Crystal & System & Method & Remark & Result \\
\hline
a-InGaZnO₄ terminated by OH at an areal density of 6.9 nm⁻² & band of the bend of OH bonded to two Ga (one mode per cell) at the reacting site after the step O-GaMe2* + H2O → O-GaMe(OH)* + CH4 (earlier: GaMe3 binds at O-H and loses Me as CH4), 1.2 nm² per periodic cell & r2SCAN+rVV10 & not checked against measurements; one small patch, and a learned potential made the glass; the product may have lower forms & IR band intensity per simulation cell (electric field along the surface normal) 33 km/mol \\
bare (110) surface of InAs & band of the symmetric Mo-O stretch of O bonded to In and Mo (one mode per cell) at the reacting site after the step MoO2Cl2 → MoO2Cl* + Cl*, 1.6 nm² per periodic cell & r2SCAN+rVV10 & not checked against measurements; the product may have lower forms & IR band intensity per simulation cell (electric field along the surface normal) 0.1 km/mol \\
α-cristobalite SiO₂(101) surface with 4.9 single silanol groups per nm² & band of the torsion of CH3 bonded to C (mixed with the skeletal bend at N bonded to two C and Hf; 2 modes per cell) at the reacting site after the step O-H* + Hf(NEt2)4 → O-Hf(NEt2)3* + HNEt2, 1.6 nm² per periodic cell & DFT-PBEsol & not checked against measurements; the product may have lower forms; less sure, as it couples to atoms that were held; rough, from few k-points & IR band intensity per simulation cell (sum over both field directions parallel to the surface) 15 km/mol \\
NH₂/NH-terminated amorphous Si₃N₄ (4.3 NH₂/nm², 4.3 NH/nm²) & band of the antisymmetric N-H stretch of NH2 bonded to Si (the lower in wavenumber of 2 such; one mode per cell) at the reacting site before the step N-H* + SiMe3(NMe2) → N-SiMe3* + HNMe2, 1.2 nm² per periodic cell & r2SCAN+rVV10 & not checked against measurements; one small patch, and a learned potential made the glass & IR band intensity per simulation cell (electric field along the surface normal) 0.6 km/mol \\
clean (111) surface of iridium & band of the antisymmetric Mo-F stretch of F bonded to Mo (the higher in wavenumber of 2 such; one mode per cell) at the reacting site after the step MoF6 → MoF5* + F*, 1.0 nm² per periodic cell & DFT-PBEsol & not checked against measurements; the product may have lower forms & IR band intensity per simulation cell (electric field along the surface normal) 13 km/mol \\
adsorbate-free Si(001)-(2x1) & band of the twist of SiH2 bonded to Ge and Si (mixed with the rock of SiH3 bonded to Si; one mode per cell) at the reacting site after the step Si2H6(g) → Si2H5* + H* (at neighbouring atoms of two dimers in one row (bare Si and bare Ge)), 2.4 nm² per periodic cell & r2SCAN+rVV10 & not checked against measurements; the product may have lower forms & IR band intensity per simulation cell (electric field along the surface normal) 1.7 km/mol \\
(0001)-oriented α-Al₂O₃ with a hydroxylated surface (15.3 bridging OH sites/nm²) & band of the C-H stretch of CH2 bonded to two C (the higher in wavenumber of 2 such; one mode per cell) at the reacting site after the step Ru(chd)(CO)3 → Ru(chd)(CO)2* + CO (chd = 1,3-cyclohexadiene), 1.4 nm² per periodic cell & r2SCAN+rVV10 & not checked against measurements; the product may have lower forms & IR band intensity per simulation cell (electric field along the surface normal) 1.5 km/mol \\
a-HfO₂ terminated by OH at an areal density of 6.7 nm⁻² & band of the antisymmetric C-H stretch of CH3 bonded to Si (6 modes per cell) at the reacting site after the step O-H* + SiMe3(NMe2) → O-SiMe3* + HNMe2, 1.2 nm² per periodic cell & r2SCAN+rVV10 & not checked against measurements; one small patch, and a learned potential made the glass; the product may have lower forms & IR band intensity per simulation cell (electric field along the surface normal) 30 km/mol \\